DFT results

[DFT-PBEsol] TaRu3, film with its surfaces parallel to the (0001) planes, about 9 Å thick, with Co for the outermost Ru: density of states within about 0.2 eV of the Fermi level = 1.242 states/eV per atom, spin polarisation near the Fermi level = -9.84 %, largest spin moment on one atom = 1.094 μB
[DFT-PBEsol] tetragonal WPd8 [I4/mmm]: density of states within about 0.2 eV of the Fermi level = 0.798 states/eV per atom